DFT results

| compound | space group | system | theory | remark | result | expt. |
|---|---|---|---|---|---|---|
| BaLaTi2O6 | P4/mmm | - | r2SCAN meta-GGA | the magnetic order is undecided | maximum magnetic moment on an individual atom 0.12 μB; Js 0.03 T; magnitude of the spin polarization at the Fermi level 7 %; energy gain of the FM state over the most stable alternative spin configuration 1 meV per magnetic atom | - |
| Li2VO3 | No. 70 | - | r2SCAN+U | - | D_calc 3.67 g/cm3; E_hull (compound itself excluded from the hull) 31 meV/atom | - |
| W2Re5B4 | No. 166 | - | DFT (PBE) | - | E_f -0.10 eV/atom | - |
| Sr2NH | No. 166 | - | r2SCAN meta-GGA | - | D_calc 3.99 g/cm3; E_hull (compound itself excluded from the hull) -33 meV/atom; atomization energy per atom 3.44 eV/atom | - |
| ThVO4 | No. 129 | - | r2SCAN+U | - | magnetization M 0.00 μB per atom | - |
| Rb2SrS2 | Ibam | - | HSE06, on r2SCAN's cells | - | HSE06 band gap pressure coefficient 170 meV per GPa; derivative of the HSE06 energy gap with respect to ln V -2.85 eV | - |
| Mo2Mn3Si | No. 194 | double counting: fixed, kelvin: 600 | PBEsol+DMFT at 600 K with a fixed double counting | - | spectral weight on magnetic ions normalised to the total at the poorer edge of the DMFT energy gap, assigned 0 if there is no gap or a broad band sets it 0.0 % | - |
| RuIrCu2Zn4 | No. 123 | - | r2SCAN meta-GGA | - | D_calc 10.90 g/cm3; E_hull (compound itself excluded from the hull) 45 meV/atom; atomization energy per atom 3.51 eV/atom; N(EF) 0.30 per eV per atom | - |
| Mn2SiTe4 | No. 49 | - | r2SCAN+rVV10 | - | maximum magnetic moment on an individual atom 4.23 μB; Js 0.00 T; energy gain of the FM state over the most stable alternative spin configuration -306 meV per magnetic atom | - |
| Pb2Ga2S5 | I-4m2 | - | r2SCAN meta-GGA | - | E_f -0.56 eV/atom | - |
| TaCrP | No. 62 | double counting: fixed, kelvin: 600 | PBEsol+DMFT at 600 K with a fixed double counting, paramagnetic | - | charge gap of the paramagnetic DMFT solution 0.0 eV; DMFT quasiparticle mass enhancement m*/mb 2.0; electronic specific heat coefficient γ per formula unit from dynamical mean-field theory 19.5 mJ/(mol K²); largest long-lived local moment of the paramagnet along a single axis from dynamical mean-field theory 1.0 μB; largest unscreened (instantaneous) local moment along one axis within DMFT 2.16 μB | - |
| CrVMo2O6 | No. 148 | - | r2SCAN+U | - | maximum magnetic moment on an individual atom 2.42 μB; Js 0.00 T; energy gain of the FM state over the most stable alternative spin configuration -166 meV per magnetic atom | - |
| NaCoPt2O6 | No. 146 | - | r2SCAN meta-GGA | - | volume per atom 13.2 Å^3/atom | - |
| NaLuHf2O6 | No. 31 | - | r2SCAN+rVV10 | - | E_f -3.57 eV/atom | - |
| SrEu2Cl6 | P-3m1 | - | r2SCAN meta-GGA | - | volume per atom 28.1 Å^3/atom | - |
| Li4SbS2Br3 | P21/m | - | r2SCAN+D4 | - | E_f -1.33 eV/atom | - |
| LiBaYP2 | I-4m2 | - | HSEsol | - | volume per atom 25.1 Å^3/atom | - |
| Li5AlS4 | No. 11 | - | r2SCANh | - | E_f -1.52 eV/atom | - |
| BiFeO3 | No. 62 | - | r2SCAN+U | - | maximum magnetic moment on an individual atom 3.82 μB; Js 0.00 T; energy gain of the FM state over the most stable alternative spin configuration -131.5 meV per magnetic atom | BiFeO3 (R3c): ordered moment 3.8 μB (for Fe, approximate), saturation magnetisation 0.0013 T (298 K, approximate, epitaxial film of an antiferromagnet) |
| xenotime-type LuAsO4 | - | - | HSE06 hybrid DFT | - | magnetization M 0.00 μB per atom | - |
| Sc2CoSi2 | C2/m | - | r2SCAN meta-GGA | - | D_calc 4.24 g/cm3; E_hull (compound itself excluded from the hull) 2 meV/atom; atomization energy per atom 5.24 eV/atom | - |
| La3CuSnS7 | No. 173 | - | r2SCANh | - | volume per atom 23.6 Å^3/atom | - |
| NiV2Te2O10 | P-1 | - | r2SCAN+U | - | maximum magnetic moment on an individual atom 1.69 μB; Js 0.00 T; energy gain of the FM state over the most stable alternative spin configuration -3 meV per magnetic atom | - |
| Gd4CBi2 | No. 139 | - | r2SCAN meta-GGA | - | theoretical bandgap 0.00 eV | - |
| CsSnI3 | No. 148 | - | HSE06 hybrid DFT | - | E_f -1.00 eV/atom | - |
| FeThI5Cl | No. 1 | - | r2SCAN+U | - | volume per atom 42.2 Å^3/atom | - |
| CrBO3 | No. 62 | - | r2SCAN+U | - | maximum magnetic moment on an individual atom 2.44 μB; Js 0.00 T; energy gain of the FM state over the most stable alternative spin configuration -1.1 meV per magnetic atom | - |
| CsSbCl6 | No. 15 | - | DFT (PBE) | - | D_calc 2.81 g/cm3; E_hull (compound itself excluded from the hull) -64 meV/atom; atomization energy per atom 2.63 eV/atom | - |
| K2B2S3O13 | No. 1 | gap: HSE06 | the Bethe-Salpeter equation (on r2SCAN's bands) | - | Bethe-Salpeter binding energy Eb of the first singlet exciton 1.652 eV; energy separation from S1 to the first bright excitonic state 881 meV; total oscillator strength of the first bright excitonic transition 0.19 per nm³; first bright exciton's oscillator strength in its most strongly absorbed polarisation 0.6 per nm³; E(S1) − E(T1) 301.4 meV | - |
| LiFeF4 | No. 109 | - | r2SCAN+rVV10 | - | largest altermagnetic splitting between spin-up and spin-down bands 0.59 eV; average AM spin splitting 0.106 eV; altermagnetic (AM) stabilisation energy ΔE = min(E_non-AM) − min(EAM) 29.1 meV per magnetic atom | - |
| SrEuRu4Ge4 | No. 123 | - | r2SCAN meta-GGA | - | K0 93 GPa | - |
| Tm3SiN | No. 74 | - | r2SCAN meta-GGA | - | D_calc 9.40 g/cm3; N(EF) 0.664 per eV per atom | - |